Simulation summary

HSE06 predicts that ordered Hf0.5Ti0.5NbGe (I4mm, tetragonal) has a bulk modulus K of 156 GPa. PBEsol gives intermetallic PdGaIn4 (P4/mmm, tetragonal) a bulk modulus K of 62 GPa. PBEsol predicts that Bi2RuAlO6 (bismuth ruthenium aluminum oxide) (R-3, rhombohedral) has a bulk modulus K of 160 GPa. r2SCAN predicts that intermetallic LaZrBi (P4/nmm, tetragonal) has a bulk modulus K of 71 GPa. PET-OMat-S (machine-learned potential) gives AgCuMg2Cs2Se4 (C2/m, monoclinic) a bulk modulus K of 17 GPa. PBEsol predicts that LiBa4AgC2O10 (I-42m) has a bulk modulus K of 73 GPa. LDA predicts that aluminium diboride (P6/mmm, hexagonal) has a bulk modulus K of 197 GPa. Experiment gives it a bulk modulus of 170 GPa. PET-OMat-S (machine-learned potential) predicts that Sc2SeS (R-3m) has a bulk modulus K of 87 GPa. PBEsol predicts that PtPbSe (platinum lead selenide) (Pca2_1, orthorhombic) has a bulk modulus K of 108 GPa. PBEsol gives intermetallic SrMgGa2Al (I-4m2, tetragonal) a bulk modulus K of 53 GPa. PBEsol predicts that intermetallic NbVIr2 (P4/mmm, tetragonal) has a bulk modulus K of 292 GPa. r2SCAN gives intermetallic ZnNi2In (P4/mmm, tetragonal) a bulk modulus K of 149 GPa. HSE06 predicts that intermetallic BaMgAl3 (I-4m2, tetragonal) has a bulk modulus K of 48 GPa. PBEsol gives dicalcium iron hexahydride (Fm-3m, cubic) a bulk modulus K of 64 GPa. HSE06 gives ZnBeGeSiAs4 (I-4, tetragonal) a bulk modulus K of 77 GPa. PET-OMat-S (machine-learned potential) gives Cu2ZrSe3 (copper zirconium selenide) (C2/m, monoclinic) a bulk modulus K of 46 GPa. PBEsol predicts that Zn3Mg3S2Te2Se2 (Cm, monoclinic) has a bulk modulus K of 52 GPa. PBEsol predicts that Ga3PAsSb (Cm, monoclinic) has a bulk modulus K of 67 GPa. HSE06 predicts that gallium orthovanadate (I4_1/a, tetragonal) (remark: doubtful: it relaxed to a cell whose proportions differ from the given one's by over 8%) has a bulk modulus K of 38 GPa. PET-OMAD-S (machine-learned potential) gives MgGeSe2 (P-3m1) a bulk modulus K of 59 GPa. PET-OMat-S (machine-learned potential) predicts that intermetallic SrPtZn2 (R3m, rhombohedral) has a bulk modulus K of 52 GPa. PBEsol gives Au5Al (Cmmm) a bulk modulus K of 165 GPa. PET-OMat-S (machine-learned potential) predicts that MgNb2Rh3 (P4/mmm) has a bulk modulus K of 158 GPa. MACE-MPA-0 (machine-learned potential) predicts that LaIr3Pt2 (P6/mmm) has a bulk modulus K of 208 GPa.